Compound, Symmetry, Case, Theory, Remark, Result
ordered In0.5Ga0.5P, "Pmn21, #31", "neutral Ga on the P site (GaP) (next to 3 Ga and 1 In), under -2.25% of biaxial strain in the (001) plane, 32-atom cell", r²SCAN, doubtful, total magnetic moment per cell 0.224 Bohr magnetons; maximum spin magnetic moment on a single atom 0.022 Bohr magnetons
Ti3NbAl2C2, "P3m1, #156", "N on the C site (NC) (next to 3 Nb and 3 Ti), 1 in 8", PBE, -, lattice parameter along the a axis 3.064 Å; unit-cell parameter c 13.83 Å; mean dopant-site bond length (CN = 6) 2.138 Å; change in cell volume per atom -0.567 %
RuCoAl2, "Fm-3m, #225", "Cu on the Ru site (CuRu), 1 in 8", PET-OMat-S (machine-learned potential), -, energy of substitution 0.56 eV
YNbO4, P2/c, "(001) surface, 8.0 Å film", PBE, -, average nearest-neighbor distance 1.938 Å; vertical distance between the film's topmost and bottommost nuclei 7.294 Å; minimum interatomic distance 1.827 Å